- Sn3Sb2Te3 (#221): r2SCAN, from the optical spectrum conduction-electron plasma energy 4.22 eV
- CaYNi2As2 (P63/mmc): r2SCAN, from the optical spectrum conduction-electron plasma energy 3.62 eV
- LuCo2SiC (#63): r2SCAN+rVV10, from the optical spectrum conduction-electron plasma energy 3.20 eV
- ThSiTe (#129): r2SCAN+rVV10, from the optical spectrum conduction-electron plasma energy 3.43 eV
- CaIrSb (#216), wavelength: 633, thickness: 10: PBEsol, from the optical spectrum conduction-electron plasma energy 4.90 eV
- Ca2Ag (#62): r2SCAN+rVV10, from the optical spectrum conduction-electron plasma energy 3.62 eV
- KLi2Pd2 (#129): r2SCAN, from the optical spectrum conduction-electron plasma energy 4.67 eV
- CaCu3Zn2 (#65), wavelength: 800, thickness: 10: PBEsol, from the optical spectrum conduction-electron plasma energy 7.09 eV
- 211 MAX phase Ti2AlC, wavelength: 450, thickness: 10: PBE, from the optical spectrum conduction-electron plasma energy 3.75 eV
- MgZr2CF4 (#164), wavelength: 1550, thickness: 10: PBEsol, from the optical spectrum conduction-electron plasma energy 3.61 eV
- CaTh2S3 (I4/mmm): r2SCAN+rVV10, from the optical spectrum conduction-electron plasma energy 4.66 eV
- LiMgCd (P3m1): r2SCAN, from the optical spectrum conduction-electron plasma energy 6.70 eV
- NaBaNiGe (#63): r2SCAN, from the optical spectrum conduction-electron plasma energy 2.66 eV
- YRh6Ge4 (#187): r2SCAN, from the optical spectrum conduction-electron plasma energy 3.14 eV
- NbSeS (Cm), wavelength: 550, thickness: 200: r2SCAN, from the optical spectrum conduction-electron plasma energy 1.92 eV
- YPt2In (#225): r2SCAN, from the optical spectrum conduction-electron plasma energy 6.67 eV